## surface-bound AlH(CH₃)₂ on aluminum-terminated θ-CuAl₂(001)
detailed balance with unit sticking on optB88-vdW//rev-vdW-DF2 results
remark: the same calculation in rev-vdW-DF2 missed its lab check on binding energies
common logarithm of the desorption rate coefficient k_des in s⁻¹ at 200 °C: 1.2
common logarithm of the desorption rate coefficient k_des in s⁻¹ at 300 °C: 3.9
common logarithm of the desorption rate coefficient k_des in s⁻¹ at 400 °C: 5.8